First-principles data

At the r2SCAN+rVV10 level, the ligand transfer F* + AlCl(CH3)2 → Cl* + AlF(CH3)2, which hands Cl to a top Al atom (originally bonded to 5 F; already with 1 Cl in place of as many F) on 5-fold site of α-AlF₃(011̄2) (1.92 nm² cell) (remark: not checked against measurements) shows an energy of the most stable bound state found, relative to the separated reactants of -2.74 eV.
According to RPBE//r2SCAN+rVV10, the ligand transfer F* + HBr → Br* + HF, which hands Br to a top Zr atom (originally bonded to 6 F) on β-phase ZrF₄(100) (1.54 nm² cell) (remark: not checked against measurements) has an energy of the most stable bound state found, relative to the separated reactants of 0.27 eV and an energy of the separated products relative to the most strongly bound state found of 0.16 eV.
According to HSE06-D3(BJ)//r2SCAN+rVV10, the ligand transfer F* + HCl → Cl* + HF, which hands Cl to the added Hf atom (originally bonded to 6 F) on HfF₄(100) carrying one additional HfF₄ formula unit (1.52 nm² cell) (remark: not checked against measurements) has an energy of the most stable bound state found, relative to the separated reactants of -0.70 eV and an energy of the separated products relative to the most strongly bound state found of 0.88 eV.
According to rev-vdW-DF2//r2SCAN+rVV10, the ligand transfer F* + SiI(CH3)3 → I* + SiF(CH3)3, which hands I to a top Zn atom (originally bonded to 4 F and 1 O) on fluorinated wurtzite ZnO(101̄0) with 11.9 F/nm² (1.34 nm² cell) (remark: not checked against measurements; the surface is metastable, as it has a lower form) has an energy of the most stable bound state found, relative to the separated reactants of -1.86 eV and an energy of the separated products relative to the most strongly bound state found of 0.58 eV.